Simulation summary

crystal	system	theory	remark	result
amorphous LaAlO3	one Ne atom, at one cell's bottleneck, in a ring of 2 Al, 2 La and 4 O atoms, centred 1.35 Å from the nearest atom of the undisturbed glass, closest contact Ne to O 2.32 Å	r2SCAN on r2SCAN+rVV10 geometries	not checked against measurements; a learned potential made the glass; bonds of the glass change; the top is approximate, as no saddle converged	percolation barrier for permeation through the glass, measured from the free gas 2.08 eV; diffusion activation energy ED (maximum along the most favourable pathway through the glass, measured from the most stable site) 1.68 eV
amorphous SnO2	one H2 molecule, at one cell's bottleneck, in a ring of 4 Sn and 4 O atoms, centred 1.63 Å from the nearest atom of the undisturbed glass, closest contact H to O 1.95 Å	rev-vdW-DF2 on r2SCAN+rVV10 geometries	not checked against measurements; a learned potential made the glass; for the intact gas, which may also react with the glass; a lower path may be missing	percolation barrier for permeation through the glass, measured from the free gas 2.56 eV; diffusion activation energy ED (maximum along the most favourable pathway through the glass, measured from the most stable site) 2.08 eV
amorphous phase of Y₂Si₂O₇	one N2 molecule	PBE0-D3(BJ) on r2SCAN+rVV10 geometries	not checked against measurements; a learned potential made the glass; in some cells a lower path may be missing	median Ea for permeation (highest transition state on the easiest route through the glass vs. the free gas, n = 5 cells) 3.33 eV; median diffusion activation energy ED (5 cells, maximum along the most favourable pathway through the glass, measured from the most stable site) 2.79 eV
amorphous phase of As₂Se₃	one triplet O2 molecule	r2SCAN+rVV10	not checked against measurements; a learned potential made the glass; the search can miss sites where the gas takes an electron or reacts; in some cells a lower path may be missing, or the top is approximate, as no saddle converged, or what the saddle joins is unconfirmed, or the barrier is only a lower bound for its path, or one of the path's saddles is unconfirmed, so the barrier may be too low	median Ea for permeation (highest transition state on the easiest route through the glass vs. the free gas, n = 5 cells) 0.67 eV; activation energy for permeation with ZPE correction (peak of the most favourable route through the glass, measured from the free gas, median across 5 cells) 0.69 eV; median diffusion activation energy ED (5 cells, maximum along the most favourable pathway through the glass, measured from the most stable site) 0.85 eV; diffusion activation barrier ED with zero-point vibrational energy (deepest well to the highest point on the easiest path through the amorphous matrix, median for 5 cells) 0.85 eV
amorphous Na2Si2O5	one H2 molecule	PBE0-D3(BJ) on r2SCAN+rVV10 geometries	not checked against measurements; a learned potential made the glass; in some cells the top is approximate, as no saddle converged, or one of the path's saddles is unconfirmed, so the barrier may be too low, or a lower path may be missing	median Ea for permeation (highest transition state on the easiest route through the glass vs. the free gas, n = 5 cells) 0.58 eV; median diffusion activation energy ED (5 cells, maximum along the most favourable pathway through the glass, measured from the most stable site) 0.75 eV
amorphous phase of Nb₂O₅	one Kr atom	r2SCAN+rVV10	not checked against measurements; a learned potential made the glass; in some cells one of the path's saddles is unconfirmed, so the barrier may be too low, or the gas only turns or shifts at the saddle	median Ea for permeation (highest transition state on the easiest route through the glass vs. the free gas, n = 5 cells) 2.76 eV; activation energy for permeation with ZPE correction (peak of the most favourable route through the glass, measured from the free gas, median across 5 cells) 2.78 eV; median diffusion activation energy ED (5 cells, maximum along the most favourable pathway through the glass, measured from the most stable site) 2.45 eV; diffusion activation barrier ED with zero-point vibrational energy (deepest well to the highest point on the easiest path through the amorphous matrix, median for 5 cells) 2.45 eV
amorphous GeO2	one Ar atom, at one cell's bottleneck, in a ring of 7 Ge and 7 O atoms, centred 2.36 Å from the nearest atom of the undisturbed glass, closest contact Ar to O 2.77 Å	rev-vdW-DF2 on r2SCAN+rVV10 geometries	not checked against measurements; a learned potential made the glass	percolation barrier for permeation through the glass, measured from the free gas 0.69 eV; diffusion activation energy ED (maximum along the most favourable pathway through the glass, measured from the most stable site) 0.90 eV
amorphous phase of La₂Si₂O₇	one H2 molecule, at one cell's bottleneck, in a ring of 3 La, 1 Si and 4 O atoms, centred 1.73 Å from the nearest atom of the undisturbed glass, closest contact H to O 1.99 Å	rev-vdW-DF2 on r2SCAN+rVV10 geometries	not checked against measurements; a learned potential made the glass; bonds of the glass change; a lower path may be missing	percolation barrier for permeation through the glass, measured from the free gas 1.12 eV; diffusion activation energy ED (maximum along the most favourable pathway through the glass, measured from the most stable site) 1.10 eV
amorphous phase of Ta₃N₅	one H2 molecule, at one cell's bottleneck, in a ring of 4 Ta and 4 N atoms, centred 1.9 Å from the nearest atom of the undisturbed glass, closest contact H to N 1.90 Å	r2SCAN+rVV10	not checked against measurements; a learned potential made the glass; bonds of the glass change; for the intact gas, which may also react with the glass	percolation barrier for permeation through the glass, measured from the free gas 1.53 eV; diffusion activation energy ED (maximum along the most favourable pathway through the glass, measured from the most stable site) 1.65 eV; zero-point vibrational energy correction to the permeation barrier height 0.19 eV
amorphous TiSi2O6	one Ne atom, at one cell's bottleneck, in a ring of 3 Ti, 4 Si and 7 O atoms, centred 2.04 Å from the nearest atom of the undisturbed glass, closest contact Ne to O 2.32 Å	r2SCAN+rVV10	not checked against measurements; a learned potential made the glass	percolation barrier for permeation through the glass, measured from the free gas 0.36 eV; diffusion activation energy ED (maximum along the most favourable pathway through the glass, measured from the most stable site) 0.52 eV; zero-point vibrational energy correction to the permeation barrier height 0.03 eV
amorphous phase of GeS₂	one NH3 molecule	PBE0-D3(BJ) on r2SCAN+rVV10 geometries	not checked against measurements; a learned potential made the glass; in some cells one of the path's saddles is unconfirmed, so the barrier may be too low, or a lower path may be missing, or the barrier is only a lower bound for its path, or the top is approximate, as no saddle converged	median Ea for permeation (highest transition state on the easiest route through the glass vs. the free gas, n = 5 cells) -0.08 eV; median diffusion activation energy ED (5 cells, maximum along the most favourable pathway through the glass, measured from the most stable site) 1.17 eV
amorphous ZrSiO4	one Ar atom, at one cell's bottleneck, in a ring of 5 Zr, 4 Si and 9 O atoms, centred 1.83 Å from the nearest atom of the undisturbed glass, closest contact Ar to O 2.57 Å	PBE0-D3(BJ) on r2SCAN+rVV10 geometries	not checked against measurements; a learned potential made the glass; bonds of the glass change	percolation barrier for permeation through the glass, measured from the free gas 1.76 eV; diffusion activation energy ED (maximum along the most favourable pathway through the glass, measured from the most stable site) 1.37 eV
amorphous phase of GeSe₂	one H2 molecule	r2SCAN+rVV10	not checked against measurements; a learned potential made the glass	median Ea for permeation (highest transition state on the easiest route through the glass vs. the free gas, n = 5 cells) 0.30 eV; activation energy for permeation with ZPE correction (peak of the most favourable route through the glass, measured from the free gas, median across 5 cells) 0.38 eV; median diffusion activation energy ED (5 cells, maximum along the most favourable pathway through the glass, measured from the most stable site) 0.42 eV; diffusion activation barrier ED with zero-point vibrational energy (deepest well to the highest point on the easiest path through the amorphous matrix, median for 5 cells) 0.46 eV
amorphous phase of Y₂O₃	one He atom, at one cell's bottleneck, in a ring of 3 Y and 3 O atoms, centred 1.77 Å from the nearest atom of the undisturbed glass, closest contact He to O 2.06 Å	rev-vdW-DF2 on r2SCAN+rVV10 geometries	not checked against measurements; a learned potential made the glass; bonds of the glass change; counted from a lower form of the glass	percolation barrier for permeation through the glass, measured from the free gas 1.68 eV; diffusion activation energy ED (maximum along the most favourable pathway through the glass, measured from the most stable site) 1.39 eV
amorphous SiO2 of ordinary density, built by bond switching	one NO molecule	r2SCAN on r2SCAN+rVV10 geometries	not checked against measurements; the glass is a bond-switching model; the search can miss sites where the gas takes an electron or reacts; in some cells one of the path's saddles is unconfirmed, so the barrier may be too low	median Ea for permeation (highest transition state on the easiest route through the glass vs. the free gas, n = 5 cells) 0.64 eV; median diffusion activation energy ED (5 cells, maximum along the most favourable pathway through the glass, measured from the most stable site) 0.76 eV
amorphous phase of MgSiO₃	one Kr atom, at one cell's bottleneck, in a ring of 3 Mg, 6 Si and 9 O atoms, centred 1.11 Å from the nearest atom of the undisturbed glass, closest contact Kr to O 2.61 Å	r2SCAN+rVV10	not checked against measurements; a learned potential made the glass; bonds of the glass change; a lower path may be missing	percolation barrier for permeation through the glass, measured from the free gas 4.29 eV; diffusion activation energy ED (maximum along the most favourable pathway through the glass, measured from the most stable site) 3.18 eV; zero-point vibrational energy correction to the permeation barrier height 0.02 eV
amorphous phase of Ga₂O₃	one Ne atom, at one cell's bottleneck, in a ring of 4 Ga and 4 O atoms, centred 1.59 Å from the nearest atom of the undisturbed glass, closest contact Ne to O 2.20 Å	PBE0-D3(BJ) on r2SCAN+rVV10 geometries	not checked against measurements; a learned potential made the glass	percolation barrier for permeation through the glass, measured from the free gas 2.67 eV; diffusion activation energy ED (maximum along the most favourable pathway through the glass, measured from the most stable site) 2.45 eV
amorphous Al3O3N	one N2 molecule	r2SCAN+rVV10	not checked against measurements; a learned potential made the glass; for the intact gas, which may also react with the glass; in some cells the gas is partly an ion, which semilocal DFT favours, or one of the path's saddles is unconfirmed, so the barrier may be too low, or a lower path may be missing	median Ea for permeation (highest transition state on the easiest route through the glass vs. the free gas, n = 5 cells) 4.91 eV; activation energy for permeation with ZPE correction (peak of the most favourable route through the glass, measured from the free gas, median across 5 cells) 4.99 eV; median diffusion activation energy ED (5 cells, maximum along the most favourable pathway through the glass, measured from the most stable site) 3.15 eV; diffusion activation barrier ED with zero-point vibrational energy (deepest well to the highest point on the easiest path through the amorphous matrix, median for 5 cells) 3.16 eV
amorphous silicon nitride with excess silicon and 13 at.% incorporated H (SiN:H, simulated as Si₅₂N₅₆H₁₆)	one Ar atom, at one cell's bottleneck, in a ring of 8 Si and 5 N atoms, centred 1.39 Å from the nearest atom of the undisturbed glass, closest contact Ar to H 2.13 Å	PBE0-D3(BJ) on r2SCAN+rVV10 geometries	not checked against measurements; the glass is a bond-switching model	percolation barrier for permeation through the glass, measured from the free gas 3.14 eV; diffusion activation energy ED (maximum along the most favourable pathway through the glass, measured from the most stable site) 3.16 eV
organosilicate glass (SiCOH) with one methyl group to each Si (modelled as Si22C22O33H66)	one Kr atom, at one cell's bottleneck, centred 1.68 Å from the nearest atom of the undisturbed glass, closest contact Kr to H 2.78 Å	rev-vdW-DF2 on r2SCAN+rVV10 geometries	not checked against measurements; the glass is a bond-switching model; what the saddle joins is unconfirmed; the top is approximate, as no saddle converged	percolation barrier for permeation through the glass, measured from the free gas 0.46 eV; diffusion activation energy ED (maximum along the most favourable pathway through the glass, measured from the most stable site) 0.72 eV
amorphous phase of InGaZnO₄	one Ne atom, at one cell's bottleneck, in a ring of 2 Ga, 2 In, 1 Zn and 5 O atoms, centred 1.46 Å from the nearest atom of the undisturbed glass, closest contact Ne to O 2.22 Å	r2SCAN on r2SCAN+rVV10 geometries	not checked against measurements; a learned potential made the glass; bonds of the glass change; the top is approximate, as no saddle converged	percolation barrier for permeation through the glass, measured from the free gas 2.57 eV; diffusion activation energy ED (maximum along the most favourable pathway through the glass, measured from the most stable site) 2.13 eV
amorphous MgAl2O4	one Kr atom, at one cell's bottleneck, in a ring of 5 Al and 5 O atoms, centred 1.59 Å from the nearest atom of the undisturbed glass, closest contact Kr to O 2.54 Å	r2SCAN+rVV10	not checked against measurements; a learned potential made the glass; bonds of the glass change; a lower path may be missing; the top is approximate, as no saddle converged	percolation barrier for permeation through the glass, measured from the free gas 5.22 eV; diffusion activation energy ED (maximum along the most favourable pathway through the glass, measured from the most stable site) 4.05 eV; zero-point vibrational energy correction to the permeation barrier height 0.03 eV